Computed values

trigonal Al6N5P (space group P3m1), neutral aluminum vacancy (V(Al)) (site 1 of 6), 36-atom supercell, referenced to the pure elements
functional: r2SCAN+rVV10
remark: doubtful: it includes the strain energy of another functional's geometry
defect formation energy: 6.43 eV